We ran MACE-MPA-0 (machine-learned potential) on Sr2MgN6C6O6 (R-3) and found that its lowest optical-branch frequency at the BZ center (negative for an imaginary mode) is 74.54 cm-1.
When BiSeCl (bismuth selenochloride) (P3m1) is calculated with PET-OMat-S+D3(BJ) (machine-learned potential), the lowest optical-branch frequency at the BZ center (negative for an imaginary mode) is 101.6 cm-1.
When SrCa2NAs (P4/mmm) is calculated with PET-MAD-S 1.6+D3(BJ) (machine-learned potential), the lowest optical-branch frequency at the BZ center (negative for an imaginary mode) is 58.88 cm-1.
When Al3BN4 (P-43m) is calculated with SevenNet-0 (machine-learned potential), the lowest optical-branch frequency at the BZ center (negative for an imaginary mode) is 314.2 cm-1.
We ran r2SCAN on GaB3As2BiSb (Cm) and found that its lowest optical-branch frequency at the BZ center (negative for an imaginary mode) is 54.36 cm-1.
We ran r2SCAN on Cd3SbClI2 (Pm) and found that its lowest optical-branch frequency at the BZ center (negative for an imaginary mode) is 23.18 cm-1.
When Ga2Y (Cmcm) (fixed ScGa2 cell) is calculated with PET-OMAD-S (machine-learned potential), the lowest optical-branch frequency at the BZ center (negative for an imaginary mode) is 43.19 cm-1.
We ran r2SCAN on HgSn3Pb2Se6 (Cm) (fixed Pb2Sn3HgS6 cell) and found that its lowest optical-branch frequency at the BZ center (negative for an imaginary mode) is 27.04 cm-1.
When Sn2PtS4Se2 (C2/m) (+1% biaxial strain in the (100) plane, other dimensions held) is calculated with PET-OMat-S+D3(BJ) (machine-learned potential), the lowest optical-branch frequency at the BZ center (negative for an imaginary mode) is 55.43 cm-1.
We ran HSE06 on L12 FePd3 (Pm-3m) (+4.5% biaxial strain in the (110) plane, other dimensions held) and found that its lowest optical-branch frequency at the BZ center (negative for an imaginary mode) is 74.98 cm-1.
We ran HSE06+D3(BJ) on TaFeCSe2 (P3m1) and found that its lowest optical-branch frequency at the BZ center (negative for an imaginary mode) is 110.0 cm-1.
When In2Tl3Cl2Br3 (Cm) (+1.2% isotropic strain within the (001) plane) is calculated with r2SCAN, the lowest optical-branch frequency at the BZ center (negative for an imaginary mode) is 24.61 cm-1.
When MoS2 (molybdenum disulfide) (P63mc) is calculated with rVV10, the lowest optical-branch frequency at the BZ center (negative for an imaginary mode) is 33.89 cm-1.
When ordered In0.4Al0.6P (I-4m2) (at p = 1 GPa) is calculated with MACE-MPA-0+D3(BJ) (machine-learned potential), the lowest optical-branch frequency at the BZ center (negative for an imaginary mode) is 59.24 cm-1.
When LiScO2 (P63/mmc) is calculated with PBEsol+U, the lowest optical-branch frequency at the BZ center (negative for an imaginary mode) is -131.1 cm-1, the mean electronic dielectric constant ε_∞ is 3.756, the long-wavelength index of refraction (isotropic average) is 1.938 and the optical anisotropy Δn (n_e − n_o) is -0.295.
We ran r2SCAN on Ga2In5P5As2 (R3m) (-0.75% isotropic strain within the (0001) plane) and found that its lowest optical-branch frequency at the BZ center (negative for an imaginary mode) is 30.80 cm-1.